crystal & case & functional & remark & result \\
\hline
Ru(0001)-(1×1)-H with H in all fcc hollows & surface Ru atom (bonded to 3 H and 9 Ru, and to Al of the adsorbate; 0.1 Å above the adsorbate-free surface's top heavy atom) beside intact adsorbed AlCl3, coverage 0.99 per nm² & r2SCAN ΔSCF on r2SCAN+rVV10 geometries & its lab check passed, but had no case like this & Ru 3d5/2 binding energy (referenced to the Fermi level, calibrated to one measured line) 279.77 eV; binding energy offset of the ruthenium 3d5/2 photoemission peak from the substrate's own peak -0.22 eV; Ru 3d5/2 core-level shift excluding final-state screening, relative to the same line of the substrate -0.27 eV; screening component of the substrate-referenced ruthenium 3d5/2 binding-energy shift 0.05 eV \\
bare (110) face of RuAl & surface Ru atom (bonded to 6 Al and 4 Ru, and to N and O of the adsorbate; level with the adsorbate-free surface's top heavy atom) beside reacted NO (split into N (on Al and Ru) and O (on Al and Ru)), coverage 1.00 per nm² & PBEsol ΔSCF on r2SCAN+rVV10 geometries & its lab check passed, but had no case like this; its calibration, in a metal, may not carry over; other products may be lower & Ru 3d5/2 binding energy (referenced to the Fermi level, calibrated to one measured line) 279.37 eV \\
bare (100) face of TiN & Ru atom (in C8H10O2Ru; bonded to 6 C, and to Ti of the surface) of the adsorbed product of the step Ru(dmbd)(CO)3 → Ru(dmbd)(CO)2* + CO* (dmbd = 2,3-dimethylbutadiene), coverage 0.86 per nm² & r2SCAN ΔSCF on r2SCAN+rVV10 geometries & its lab check passed, but had no case like this; its calibration, in a metal, may not carry over; the product may have lower forms; less sure for a transition metal in a compound & Ru 3d5/2 binding energy (referenced to the Fermi level, calibrated to one measured line) 280.58 eV \\
clean Ir(111) surface & Ru atom (in C5H5Ru; bonded to 5 C, and to 3 Ir of the surface) of the adsorbed product of the step RuCp2 → Ru(C5H5)* + C5H5*, coverage 0.98 per nm² & r2SCAN ΔSCF on r2SCAN+rVV10 geometries & its lab check passed, but had no case like this; its calibration, in a metal, may not carry over; the product may have lower forms; less sure for a transition metal in a compound & Ru 3d5/2 binding energy (referenced to the Fermi level, calibrated to one measured line) 279.72 eV \\
bare W(110) & Ru atom (bonded to 7 C, and to 3 W of the surface) of intact adsorbed (2,4-dimethylpentadienyl)(ethylcyclopentadienyl)ruthenium, coverage 0.88 per nm² & RPBE ΔSCF on r2SCAN+rVV10 geometries & its lab check passed, but had no case like this; partly dissociated, with a bond stretched by over 18%; its calibration, in a metal, may not carry over; less sure for a transition metal in a compound & Ru 3d5/2 binding energy (referenced to the Fermi level, calibrated to one measured line) 280.05 eV \\